First-principles data

hydrogen-terminated Si(110) surface, reaction SiH4(g) + H* → SiH3* + H2(g) (exchange with a surface group; the molecule's Si atom gives one of its own H atoms to the leaving group, and takes the surface's) at a surface Si atom, lateral cell area of 1.25 nm²; r2SCAN+rVV10; zero-point correction to Ea from the adsorbed state: -0.12 eV; zero-point vibrational energy (ZPVE) correction to the TS energy, relative to the separated reactants: -0.09 eV; zero-point vibrational contribution to ΔE_ads in the pre-reaction state: 0.03 eV; zero-point correction to ΔE_rxn, from the separated reactants to the separated products: -0.10 eV
4H-SiC(0001) with one OH bonded to every surface silicon atom, etch step (*C)3Si(OH) + H2O(g) + H2O(g) → (*C)2Si(OH)2 + *CH + H2O(g) (H2O breaking the Si-C back bond, with a second H2O as the proton's relay), 0.98 nm² slab model; r2SCAN+rVV10 (remark: on the hexagonally stacked one of this polytype's two terraces; the saddle covers only a later part of the step); ZPE(TS) − ZPE(adsorbed reactant): -0.12 eV; zero-point vibrational energy (ZPVE) contribution to the transition state energy relative to isolated reactants: 0.11 eV
amorphous SiO2 surface with 1.4 free OH/nm², etch step (*O)2SiF2 + HF(g) → (*O)SiF3 + *OH (HF breaking the Si-O back bond; once the site has reacted with 1 HF), at the silicon atom that originally has 1.58 and 1.58 Å Si-F bonds and 1.59 and 1.60 Å Si-O bonds, losing the 1.60 Å bond, 1.45 nm² per cell; r2SCAN+rVV10 (remark: one patch of a glass that a learned potential made; one site of one small amorphous model; the surface is metastable, as it has a lower form); ZPE(TS) − ZPE(adsorbed reactant): -0.07 eV; zero-point vibrational energy (ZPVE) contribution to the transition state energy relative to isolated reactants: 0.00 eV; vibrational zero-point correction to ΔE_ads of the unreacted molecule: 0.08 eV; zero-point vibrational energy (ZPVE) contribution to the reaction energy from isolated reactants to product: 0.08 eV
β-Si3N4(0001) surface with 6.0 NH2 groups and 6.0 NH groups per nm², etch step (*N)2(*NH)SiH + HF(g) → (*N)2(*NH)SiF + H2(g) (HF replacing H), 1.50 nm² slab model; r2SCAN+rVV10; ZPE(TS) − ZPE(adsorbed reactant): -0.08 eV; zero-point vibrational energy (ZPVE) contribution to the transition state energy relative to isolated reactants: 0.00 eV; vibrational zero-point correction to ΔE_ads of the unreacted molecule: 0.07 eV; change in zero-point energy from isolated reactants to isolated products: -0.14 eV
clean Ge(100)-p(2×2) with asymmetric dimers, etch step PF3(g) → F (on 1 Ge) + PF2 (on 1 Ge) (PF3 breaking its P-F bond), 1.28 nm² slab model; r2SCAN+rVV10; ZPE(TS) − ZPE(adsorbed reactant): -0.05 eV; zero-point vibrational energy (ZPVE) contribution to the transition state energy relative to isolated reactants: -0.01 eV; vibrational zero-point correction to ΔE_ads of the unreacted molecule: 0.04 eV; zero-point vibrational energy (ZPVE) contribution to the reaction energy from isolated reactants to product: -0.01 eV
m-ZrO2(-111) fluorinated to 18.0 F per nm², ligand transfer F* + Hhfac → hfac* + HF, which hands hfac to a top Zr atom (originally bonded to 5 F and 3 O), A = 1.33 nm² per surface cell; r2SCAN+rVV10 (remark: the starting site has a lower form; the surface is metastable, as it has a lower form); zero-point vibrational energy correction to the barrier from the adsorbed state: -0.06 eV; ZPE correction to ETS (referenced to separated reactants): -0.03 eV; change in zero-point energy on adsorption, before reaction: 0.02 eV; change in zero-point energy from the separated reactants to the separated products: -0.08 eV
m-HfO2(-111) surface with mixed hydroxylation, 2.3 bridging and 2.3 terminal OH per nm², reaction O-Hf(NEtMe)3* + H2O → O-Hf(NEtMe)2(OH)* + HNEtMe (co-reactant's ligand exchange; following O-H* + Hf(NEtMe)4 → O-Hf(NEtMe)3* + HNEtMe; the grafted Hf is bonded to two O of the surface), lateral cell area of 1.31 nm²; r2SCAN+rVV10; zero-point correction to Ea from the adsorbed state: -0.09 eV; zero-point vibrational energy (ZPVE) correction to the TS energy, relative to the separated reactants: 0.03 eV; zero-point vibrational contribution to ΔE_ads in the pre-reaction state: 0.12 eV; zero-point correction to ΔE_rxn, from the separated reactants to the separated products: 0.08 eV
otherwise H-terminated Si(001)-(2×1), reaction GeH4(g) → GeH3* + H* (dissociative adsorption) at the two atoms of one dimer (bare Ge and bare Ge), lateral cell area of 2.36 nm²; r2SCAN+rVV10; zero-point correction to Ea from the adsorbed state: -0.05 eV; zero-point vibrational energy (ZPVE) correction to the TS energy, relative to the separated reactants: -0.02 eV; zero-point vibrational contribution to ΔE_ads in the pre-reaction state: 0.02 eV; zero-point correction to ΔE_rxn, from the separated reactants to the product: 0.04 eV
W(110), with half a layer of O in threefold hollows (2×1), reaction HfCl4 → HfCl3* + Cl* (dissociative adsorption), 1.13 nm² cell; r2SCAN+rVV10; zero-point correction to Ea from the adsorbed state: 0.00 eV; zero-point vibrational energy (ZPVE) correction to the TS energy, relative to the separated reactants: 0.02 eV; zero-point vibrational contribution to ΔE_ads in the pre-reaction state: 0.03 eV; zero-point correction to ΔE_rxn, from the separated reactants to the product: 0.03 eV